1. Mg3ZnO4 in Pmmm: r2SCAN energy of formation -2.67 eV per atom
2. MgCd5Pt4Au2 in I4/mmm, tetragonal: MS0 energy of formation -0.35 eV per atom
3. TiCo2Ni in P4/mmm, tetragonal: r2SCAN-L energy of formation -0.31 eV per atom
4. AgHg2AlTe4 in I-42m, tetragonal: LAK (remark: doubtful: it includes the strain energy of another functional's geometry) energy of formation -0.21 eV per atom